Computed values

When Ta at the Ti position in TiNbC2 [R-3m, No. 166] (1 of 7 replaced) is calculated with GGA-PBEsol, the density of states within about 0.4 eV of the Fermi level is 0.320 states/eV per atom.
We ran r²SCAN on VCr5Si2 [P-4m2, No. 115] and found that its density of states within about 0.4 eV of the Fermi level is 0.602 states/eV per atom and its energy of mixing from V3Si and Cr3Si in the Pm-3n structure is -24.99 meV/atom.
We ran GGA-PBEsol on a slab cut parallel to the (001) plane of titanium disilicide (~11 Å thick, outermost Ti replaced by V) and found that its density of states within about 0.2 eV of the Fermi level is 0.600 states/eV per atom.
When the (110) surface of Sc4GaN5 [C2/m, No. 12] (5.9 Å slab) is calculated with GGA-PBEsol, the electron affinity is 2.41 eV.
When TlSbSn2O6 [Amm2, No. 38] is calculated with PET-OMat-S (machine-learned potential), the volume is 14.4 Å³ per atom.
When the (001) surface of HfSnO4 [P21/c, No. 14] (5.3 Å slab) is calculated with GGA-PBEsol, the surface energy is 1.40 J/m².
We ran HSE on the (10-10) surface of KSnAs [P63mc, No. 186] (3.6 Å slab) and found that its electron affinity is 3.44 eV.
When Na2TiO3 [C2/c, No. 15] is calculated with PW91 (remark: doubtful: it includes the strain energy of another functional's geometry), the formation energy is -2.49 eV per atom. Measurements on Na2TiO3 (phase not stated) find a formation enthalpy of -1591.2 kJ/mol (298 K).
We ran GGA-PBEsol on a neutral He interstitial in ThAu2 [P6/mmm] (36-atom cell) and found that its density of states within about 0.4 eV of the Fermi level is 0.668 states/eV per atom.
When the (010) surface of HfTiVN3 [Imm2] (6.5 Å film) is calculated with GGA-PBE, the work function is 2.81 eV.
We ran GGA-PBEsol on Pt6ZnAl [P4/mmm, No. 123] and found that its lattice constant a is 3.879 Å and its lattice constant c is 7.726 Å.
When Bi at the Sn position in Si4Ge3Sn [R3m, No. 160] (1 of 4 replaced) is calculated with GGA-PBE, the calculated gap between filled and empty levels is 0.000 eV.
When the (11-20) surface of GaScN2 [R3m, No. 160] (8.3 Å slab) is calculated with GGA-PBE (remark: doubtful: it includes the strain energy of another functional's geometry), the surface energy is 1.33 J/m².
We ran r²SCAN on the (11-20) surface of wurtzite mercury(II) selenide [P63mc, No. 186] (4.4 Å slab) and found that its ionization potential is 5.67 eV. Measurements on HgSe (F-43m) find an ionisation energy of 5.8 eV (photoelectric threshold).
We ran SevenNet-0 (machine-learned potential) on InGaAlAs3 [P3m1, No. 156] and found that its lowest optical phonon at the zone centre (negative if imaginary) is 45.32 cm⁻¹.
We ran PBE+D3(BJ) on a sheet of TaSnSe4 [P2/m] (2 layers) and found that its cleavage energy is 0.46 J/m².
We ran GGA-PBE on As at the S position (site 2 of 6) in CdHgS2 [Pmm2, No. 25] (with 16.7% arsenic) and found that its calculated gap between filled and empty levels is 0.000 eV.
When the (100) surface of GeSi4 [C2/m, No. 12] (d_slab = 16.9 Å, hydrogen termination) is calculated with GGA-PBEsol, the ionization potential is 4.63 eV.
We ran PBE+D3(BJ) on a two-dimensional (2D) nanosheet of BiSb3Se3Te3 [Cm, No. 8] (2 monolayers) and found that its calculated band gap is 0.33 eV.
When the (001) surface of rock-salt cadmium monoxide (12.0 Å slab) is calculated with GGA-PBE, the surface energy is 0.54 J/m². When CdO (Fm-3m) is measured, the mean surface energy is 0.5 J/m² (rough surface enthalpy from heat of dissolution of powder, heat of solution calorimetry).
We ran WC on CoAg [P4/mmm] (remark: doubtful: it includes the strain energy of another functional's geometry) and found that its energy of mixing from Ag and Co in the Fm-3m structure is 480.1 meV/atom.
We ran PBEsol+D3(BJ) on Ca4Bi2O [I4/mmm, No. 139] and found that its volume is 24.7 Å³ per atom.
When a neutral Ir-on-Al antisite in B2 IrAl [Pm-3m] (32-atom cell) is calculated with AM05, the density of states within about 0.4 eV of the Fermi level is 0.361 states/eV per atom.
When the (100) surface of Fe3Co [Pmma] (7.9 Å film) is calculated with PET-OMat-S (machine-learned potential), the surface energy is 2.46 J/m².